Calculations on PbAg$_2$SiSTe$_3$ in No. 8 with r2SCAN+rVV10 yield an average volume per atom of 28.5 Å³ per atom.
With rigid-ion Morse (force field), we obtain for MgZn$_5$O$_6$ in No. 157 a lowest optical-branch frequency at the BZ center (negative for an imaginary mode) of 115.4 1/cm.